Calculations on a nanosheet of NbMo2S3Se3 (+1% biaxial strain in its plane) with GFN1-xTB (tight binding) yield a D(E) averaged from about 0.2 eV below to about 0.2 eV above EF of 0.726 states/eV per atom, an energy relative to the unstrained structure of 1.613 meV/atom and an average in-plane stress (tensile positive) of 0.845 N/m.